A substitutional Sb impurity at the Te site (site 3 of 3) in triclinic Pt5Se7Te3 in P1 (1 out of 6) was studied in mBEEF, where its DOS near EF (about ±0.4 eV) equals 0.231 states/eV per atom. Within vdW-DF2, orthorhombic BaNi2Zn3 in Cmcm is found to have a DOS near EF (about ±0.4 eV) of 0.571 states/eV per atom.